According to r²SCAN, CaAu2 [#74] (remark: not checked against measurements) has a ρ₀λ product along a (constant mean free path approximation) of 12.8 ×10⁻¹⁶ Ω m², a ρ₀λ product along b (constant mean free path approximation) of 21.9 ×10⁻¹⁶ Ω m², a ρλ along the c axis at constant λ of 15.0 ×10⁻¹⁶ Ω m² and a direction-averaged ρ₀λ product (constant mean free path approximation) of 15.8 ×10⁻¹⁶ Ω m².